DFT results

Formula; Symmetry; Theory; Result
Cs2K2NaLi3Te4; Fmm2; GGA-PBEsol; static permittivity 9.7
Ta3PtB4; Pmmm; vdW-DF-cx; density of states within about 0.2 eV of the Fermi level 0.398 states/eV per atom